{"compound": "underdense amorphous InGaZnO4 of density 5.24 g/cm³", "system": "O atom (neighbours Ga at 1.89 Å (which has 4 O), Ga at 1.96 Å (4 O), Ga at 2.01 Å (4 O); 1.77 Å from the defect) at an O vacancy (charge +2; the missing O was bonded to 2 Ga and 1 Zn; nearest metals Ga at 1.8 Å, Ga at 2.0 Å, Zn at 2.3 Å, Zn at 3.0 Å and Zn at 3.7 Å)", "method": "r²SCAN", "remark": "not checked against measurements; a learned potential made the glass; includes a lasting rearrangement of the glass; without the cell's charged background, about 0.2 eV higher per unit of positive charge; with the core hole its sign may differ", "ΔE_B(O 1s, initial state) with respect to the pristine-film O average [eV]": 0.73, "O 1s binding energy shift in the initial-state approximation, relative to the same atom without the defect [eV]": 0.74}